Calculated properties

1. rhombohedral SrZnC2O6 (space group R-3): PBEsol average ε∞ 3.055, n∞ (orientational average) 1.748
2. metallic rhodium, thin (0001)-oriented layer, roughly 13 Å in thickness, outermost Rh sites occupied by Ni: PBEsol electron work function 4.93 eV
3. monoclinic ordered Mg0.5Cd0.5S0.5Se0.5 (space group Pm), neutral vacant selenium site (Va_Se) (next to 3 Cd and 1 Mg), relative to the pure elements, supercell of 32 atoms: r²SCAN+rVV10 (remark: doubtful: it includes the strain energy of another functional's geometry) E_f 3.20 eV
4. hexagonal Sc6PtSe2 (space group P-62m): MACE-MPA-0 (machine-learned potential) lowest ω_opt(Γ) (< 0 if imaginary) 51.53 1/cm
5. La2Y3 (space group R-3m), (10-11) surface, 9.3 Å film: HSE06 (remark: doubtful: it includes the strain energy of another functional's geometry) surface energy σ 1.00 J m⁻²
6. monoclinic zirconium trisulphide (space group P2_1/m), two-dimensional (2D) nanosheet, 1-layer slab: LDA ionisation energy 5.98 eV
7. tetragonal Au5AgZn4 (space group P4/mmm): PET-MAD-S 1.6 (machine-learned potential) C44 44.71 GPa, VRH Poisson's ratio 0.424
8. tetragonal TaIr (space group P4/mmm): LDA D(E) averaged from about 0.4 eV below to about 0.4 eV above EF 0.725 states/eV per atom